- LaPt4Si (space group Cmmm): DFT-PBEsol theoretical bandgap energy 0.00 eV